Computed values

intermetallic LaPd4Zn6 in P-6m2 was studied in r2SCAN, where its spectral reflectance R(λ) at 450 nm equals 55 %, its spectral reflectance R(λ) at 550 nm equals 74 %, its spectral reflectance R(λ) at 633 nm equals 81 % and its spectral reflectance R(λ) at 650 nm equals 81 %. HfV2 in I4122 was studied in r2SCAN, where its spectral reflectance R(λ) at 450 nm equals 58 %, its spectral reflectance R(λ) at 550 nm equals 59 %, its spectral reflectance R(λ) at 633 nm equals 58 % and its spectral reflectance R(λ) at 650 nm equals 58 %. intermetallic Ba3Pd2Sn7 in Cmmm was studied in r2SCAN, where its spectral reflectance R(λ) at 450 nm equals 49 %, its spectral reflectance R(λ) at 550 nm equals 52 %, its spectral reflectance R(λ) at 633 nm equals 57 % and its spectral reflectance R(λ) at 650 nm equals 57 %. Within r2SCAN, SrMg6In6 in Immm is found to have a spectral reflectance R(λ) at 450 nm of 77 %, a spectral reflectance R(λ) at 550 nm of 76 %, a spectral reflectance R(λ) at 633 nm of 75 % and a spectral reflectance R(λ) at 650 nm of 74 %. Within r2SCAN, CaNbGe in P4/nmm is found to have a spectral reflectance R(λ) at 450 nm of 54 %, a spectral reflectance R(λ) at 550 nm of 46 %, a spectral reflectance R(λ) at 633 nm of 46 % and a spectral reflectance R(λ) at 650 nm of 46 %. RhPdSn in P63/mmc was studied in r2SCAN, where its spectral reflectance R(λ) at 450 nm equals 46 %, its spectral reflectance R(λ) at 550 nm equals 50 %, its spectral reflectance R(λ) at 633 nm equals 51 % and its spectral reflectance R(λ) at 650 nm equals 52 %. KCu2Se2 in I4/mmm was studied in r2SCAN, where its spectral reflectance R(λ) at 450 nm equals 10 %, its spectral reflectance R(λ) at 550 nm equals 20 %, its spectral reflectance R(λ) at 633 nm equals 13 % and its spectral reflectance R(λ) at 650 nm equals 12 %. intermetallic LaPd2Ga in Pnma was studied in r2SCAN, where its spectral reflectance R(λ) at 450 nm equals 50 %, its spectral reflectance R(λ) at 550 nm equals 53 %, its spectral reflectance R(λ) at 633 nm equals 54 % and its spectral reflectance R(λ) at 650 nm equals 54 %.